β-Si₃N₄ [#176], substitutional antimony impurity at the silicon site (Sb_Si), charge 0, spin 1/2, about Cs symmetry, nucleus: N with 2 Si at 1.67 to 1.70 Å and 1 Sb at 2.03 Å, 2.03 Å from the atom with the most spin, mean of 2 alike by HSE06 (remark: this charge is never the stable one) -> ¹⁴N Fermi contact hyperfine constant 74.3 MHz, nitrogen-14 anisotropic hyperfine parameter (A∥ − a)/2 11.2 MHz, C_Q(¹⁴N) -2.07 MHz, EFG asymmetry parameter η 0.43, net spin within the atom's Voronoi cell 0.214 electrons, spin-up minus spin-down s occupation in the atom's PAW sphere 0.026 electrons